{"formula": "Ca3AlO", "sg": "Pm-3m", "xc": "r2SCAN", "formation energy per atom [eV per atom]": -1.40}